Ca$_{3}$SSe$_{2}$ in Immm / PET-OMat-S (machine-learned potential) / B$_{0}$ 50 GPa